r2SCAN predicts that diffusion of carbon along the Σ3 (112)[1-10] symmetrical tilt grain boundary in face-centered cubic rhodium (remark: this method missed its lab check) has an E_seg relative to the most stable bulk Rh site (negative = bound) of -0.46 eV.